Computed values

Within r2SCAN+rVV10, a ZrTe2 contact to 1L-SnS is found to have a W_ad (unrelaxed) of 0.315 J/m2, a vertical separation d_z at the interface of 3.324 angstrom, a contact work function of 5.019 eV and a change in E_vac after adding the 2D layer of -0.223 eV.

a Ca2N contact to 1L-MoSSe (S side down) was studied in r2SCAN+rVV10, where its W_ad (unrelaxed) equals 1.870 J/m2, its vertical separation d_z at the interface equals 2.506 angstrom, its contact work function equals 3.571 eV and its change in E_vac after adding the 2D layer equals 0.635 eV.

Within r2SCAN+rVV10, an As(0001) contact to 1L-GaSe is found to have a W_ad (unrelaxed) of 0.276 J/m2, a vertical separation d_z at the interface of 3.164 angstrom, a contact work function of 4.405 eV and a change in E_vac after adding the 2D layer of -0.180 eV.

a Re(10-10) contact to 1L-PbI2 was studied in r2SCAN+rVV10, where its W_ad (unrelaxed) equals 0.645 J/m2, its vertical separation d_z at the interface equals 2.678 angstrom, its contact work function equals 4.873 eV and its change in E_vac after adding the 2D layer equals -0.939 eV.

Within r2SCAN+rVV10, a ZrSiS contact to 1L-PtTe2 is found to have a W_ad (unrelaxed) of 0.332 J/m2, a vertical separation d_z at the interface of 3.187 angstrom, a contact work function of 4.787 eV and a change in E_vac after adding the 2D layer of -0.003 eV.

a Cu(100) contact to 1L-GaSe was studied in r2SCAN+rVV10, where its W_ad (unrelaxed) equals 0.693 J/m2, its vertical separation d_z at the interface equals 2.419 angstrom, its contact work function equals 4.631 eV and its change in E_vac after adding the 2D layer equals -0.573 eV.

a Ni(100) contact to 1L-antimonene was studied in r2SCAN+rVV10, where its W_ad (unrelaxed) equals 1.902 J/m2, its vertical separation d_z at the interface equals 2.156 angstrom, its contact work function equals 5.062 eV and its change in E_vac after adding the 2D layer equals -0.627 eV.

Within r2SCAN+rVV10, a PtTe contact to 1L-PtSe2 is found to have a W_ad (unrelaxed) of 0.346 J/m2, a vertical separation d_z at the interface of 3.279 angstrom, a contact work function of 4.779 eV and a change in E_vac after adding the 2D layer of 0.226 eV.